When the (10-10) surface of wurtzite SnC in P63mc (6.1 Å film, hydrogen-capped) is calculated with MACE-MPA-0 (machine-learned potential), the surface energy referenced to the bulk and molecular H₂ is -0.542 J m-2.
When 4H-SiC(101̄0) (8.0 Å slab, dangling bonds saturated with H) is calculated with DFT-r2SCAN, the surface energy referenced to the bulk and molecular H₂ is -0.011 J m-2.
When the (111) surface plane of cubic diamond (C) (16.5 Å slab, dangling bonds saturated with H) is calculated with PBE+D3(BJ) (remark: doubtful: it includes the strain energy of another functional's geometry), the surface energy referenced to the bulk and molecular H₂ is -0.697 J m-2.
We ran PET-OMAD-S (machine-learned potential) on hexagonal-diamond Ge(112̄0) (4.1 Å slab, dangling bonds saturated with H) and found that its surface energy referenced to the bulk and molecular H₂ is 0.316 J m-2.
When the (110) surface of zinc-blende SiGe in F-43m (9.8 Å film, hydrogen-capped) is calculated with DFT-PBE, the surface energy referenced to the bulk and molecular H₂ is 0.236 J m-2.
We ran MACE-MPA-0 (machine-learned potential) on monoclinic Ge1 Si4(100) in C2/m (5.6 Å slab, dangling bonds saturated with H) and found that its surface energy referenced to the bulk and molecular H₂ is 0.213 J m-2.
We ran DFT (LDA) on the (110) surface of α-Sn in Fd-3m (4.7 Å film, hydrogen-capped) (remark: doubtful: it includes the strain energy of another functional's geometry) and found that its surface energy referenced to the bulk and molecular H₂ is 0.388 J m-2.
We ran BLYP on trigonal Ge3 Si1 Sn2(112̄0) in P3m1 (8.4 Å slab, dangling bonds saturated with H) (remark: doubtful: it includes the strain energy of another functional's geometry) and found that its surface energy referenced to the bulk and molecular H₂ is 0.267 J m-2.
We ran DFT-PBEsol on trigonal Ge3 Si2 Sn1(112̄0) in P3m1 (6.1 Å slab, dangling bonds saturated with H) and found that its surface energy referenced to the bulk and molecular H₂ is 0.223 J m-2.
We ran DFT-PBE on the (001) surface of SiSn in Pmma (6.0 Å film, hydrogen-capped) (remark: doubtful: it includes the strain energy of another functional's geometry) and found that its surface energy referenced to the bulk and molecular H₂ is 0.703 J m-2.
When rhombohedral Ge1 Si1 Sn2(112̄0) in R3m (8.6 Å slab, dangling bonds saturated with H) is calculated with PBE+D3, the surface energy referenced to the bulk and molecular H₂ is 0.443 J m-2.
When monoclinic Ge2 Si3(110) in C2/m (7.7 Å slab, dangling bonds saturated with H) is calculated with TPSS (remark: doubtful: it includes the strain energy of another functional's geometry), the surface energy referenced to the bulk and molecular H₂ is 0.200 J m-2.
When the (001) surface of SnGeSi in C2/m (16.0 Å film, hydrogen-capped) is calculated with PBE+D3(BJ) (remark: doubtful: it includes the strain energy of another functional's geometry), the surface energy referenced to the bulk and molecular H₂ is 0.754 J m-2.
When rhombohedral Ge2 Si1 Sn1(112̄0) in R3m (6.2 Å slab, dangling bonds saturated with H) is calculated with optB88-vdW (remark: doubtful: it includes the strain energy of another functional's geometry), the surface energy referenced to the bulk and molecular H₂ is 0.339 J m-2.
We ran DFT (LDA) on the (110) surface of SnGe in F-43m (8.6 Å film, hydrogen-capped) and found that its surface energy referenced to the bulk and molecular H₂ is 0.266 J m-2.
When orthorhombic Ge1 Si3 Sn2(100) in Imm2 (8.3 Å slab, dangling bonds saturated with H) is calculated with MACE-MPA-0 (machine-learned potential), the surface energy referenced to the bulk and molecular H₂ is 0.193 J m-2.